LiZrPt<sub>2</sub> (P4/mmm, #123), on the lattice of LiNbPt2; MACE-MPA-0 (machine-learned potential); bulk modulus: 168 GPa
AuPbSeF (P4/nmm, #129); vdW-DF3-opt1; bulk modulus: 73 GPa
Mn<sub>4</sub>CoIr<sub>3</sub> (I4/mmm, #139); MACE-MPA-0 (machine-learned potential); bulk modulus: 223 GPa
FeCo10Ni (Pmm2); PBEsol; bulk modulus: 237 GPa